Computed values

Al2BiSb in I-42d by r2SCAN with spin-orbit coupling -> linear spin-splitting coefficient at the conduction band minimum (r2SCAN) 0.00 eV Å, r2SCAN Rashba fraction of the CBM spin texture 0.00 %, valley splitting energy at the top of the valence band with the r2SCAN meta-GGA 0.000 meV
Cu2CdSiSe4 in I-42m by r2SCAN with spin-orbit coupling -> linear spin-splitting coefficient at the conduction band minimum (r2SCAN) 0.10 eV Å, r2SCAN Rashba fraction of the CBM spin texture 0.00 %, fraction of the CBM spin texture along a single axis (r2SCAN) 50 %, overall uniaxial spin fraction at the conduction band minimum in r²SCAN 50 %, valley splitting energy at the top of the valence band with the r2SCAN meta-GGA 0.000 meV